Simulation summary

compound	symmetry	case	functional	remark	result
ZrSc2O(11-20)	P63/mmc, no. 194	thickness t = 4.7 Å	HSE06	doubtful: it includes the strain energy of another functional's geometry	surface energy γ 1.47 J/m^2
Al4GaN2P3(100)	I-4m2, no. 119	thickness t = 5.4 Å	mBEEF	-	conduction band minimum below the vacuum level 4.78 eV
ZrSnBr6	C2/m, no. 12	nanosheet, 1L	GLLB-SC	-	electron effective mass 0.81 m_e
Ga4Zn3PdSr2	C222, no. 21	substitutional lead on the gallium site (site 2 of 3), substituted fraction x = 1/12	r²SCAN	-	electronic DOS in a window of about ±0.4 eV centered on the Fermi energy 0.394 states/eV per atom
Ti2Pt2GeSi	Pm	-	r²SCAN+D3(BJ)-ATM	-	theoretical widest gap in the density of states around E_F 1.088 eV; theoretical energy of the lowest unoccupied state relative to the highest occupied state 1.088 eV
AlCa2Si	-	slab cut parallel to the (010) plane, around 11 Å in thickness, indices relative to the ordered structure's axes	HISS	-	electronic DOS in a window of about ±0.2 eV centered on the Fermi energy 0.303 states/eV per atom
PtLa(110)	Fm-3m, no. 225	thickness t = 8.4 Å	sX-LDA	doubtful: it includes the strain energy of another functional's geometry	surface energy γ 1.12 J/m^2
VTiZr3Ge3	P-31m, no. 162	substitutional arsenic on the germanium site, substituted fraction x = 1/12	PBEsol	-	electronic DOS in a window of about ±0.4 eV centered on the Fermi energy 0.623 states/eV per atom
Ca4Pt4SiGe3	R3	-	r²SCAN	-	volume 22.1 Å3/atom
Bi2Se2Te(100)	Immm, no. 71	thickness t = 12.7 Å	r²SCAN+D3(BJ)	-	conduction band minimum below the vacuum level 4.31 eV
Ni3BaP2(100)	C2/m, no. 12	thickness t = 13.2 Å	WC	doubtful: it includes the strain energy of another functional's geometry	surface energy γ 1.35 J/m^2
L21 Co2FeGe	-	-	BEEF-vdW	-	electronic DOS in a window of about ±0.4 eV centered on the Fermi energy 1.068 states/eV per atom; spin polarisation of the electronic states near the Fermi level -66.45 %; max. atomic spin moment m_s 2.864 Bohr magnetons
Ca2Mg3Ir	P63/mmc	(10-10) surface, 10.2 Å film	vdW-DF-cx	doubtful: it includes the strain energy of another functional's geometry	surface energy γ 0.98 J/m^2
AlMo2Ti3	P4/mmm, no. 123	-	r²SCAN+rVV10	-	electronic DOS in a window of about ±0.4 eV centered on the Fermi energy 0.967 states/eV per atom
Co21B6Ge2	Fm-3m	-	PBEsol+DMFT	-	max. long-lived d moment (PM state) 0.480 Bohr magnetons; maximum equal-time d-shell moment 1.561 Bohr magnetons
PdPt7Ge2Si6	Pm, no. 6	neutral vacancy on the germanium sublattice (next to 6 Pt and 2 Si), 32-atom supercell	HSE06	-	electronic DOS in a window of about ±0.4 eV centered on the Fermi energy 0.201 states/eV per atom